Computed values

Compound	System	Functional	Remark	Result
one O2 molecule on free-standing graphene with a divacancy whose 4 rim atoms are replaced by O	-	RPBE-D3(0) on r2SCAN+rVV10 geometries	r2SCAN+rVV10 missed its lab check on the few such cases measured	E_ads (physisorption, negative = bound) -0.131 eV
atomic Cl on the TiN(100) surface	chlorine coverage of 1.4 nm⁻², most stable position	BEEF-vdW on rescaled rev-vdW-DF2 geometries	the same calculation in rev-vdW-DF2 missed its lab check on pure metals	E_ads(Cl) with μ_Cl = E(HCl, g) − ½ E(H2, g), negative if exothermic -1.53 eV
bare (001) face of GaAs with the β-type centered (4×4) reconstruction	reaction Sb2(g) → Sb2* (adsorption of a growth species), 1.28 nm² slab cell	HSE06-D3(BJ)//r2SCAN+rVV10	not checked against measurements; a bond of the slab itself opens; includes a rearrangement of the surface	E_ads (negative for exothermic adsorption) -2.53 eV
S* on Al/Co-terminated CoAl(110)	sulfur coverage of 1.5 nm⁻², most stable position	r2SCAN+rVV10 on rescaled rev-vdW-DF2 geometries	the same calculation in rev-vdW-DF2 missed its lab check on pure metals; the slab may have a lower magnetic state	reaction energy for H2S(g) → S(ads) + H2(g) (negative if exothermic) -2.14 eV
clean (110) GaP	reaction As2(g) → As2* (adsorption of a growth species), periodic cell with a 1.25 nm² cross section	rev-vdW-DF2//r2SCAN+rVV10	not checked against measurements	E_ads (negative = bound) -1.25 eV
Cl adsorbed on Ta(110)	chlorine coverage of 1.6 nm⁻², most stable position	RPBE on rescaled rev-vdW-DF2 geometries	the same calculation in rev-vdW-DF2 missed its lab check on pure metals	E_ads(Cl) with μ_Cl = E(HCl, g) − ½ E(H2, g), negative if exothermic -2.03 eV